1. HfSnS2Te2 (space group P2/m), freestanding sheet, number of layers: 1: rev-vdW-DF2 density of states within about 0.2 eV of the Fermi energy 0.151 states/eV per atom